First-principles data

Formula  Space group  Case  Method  Electron affinity [eV]
Cd4HgTe5  Cm  (010) surface, 4.6 Å film  DFT-HSE06  3.2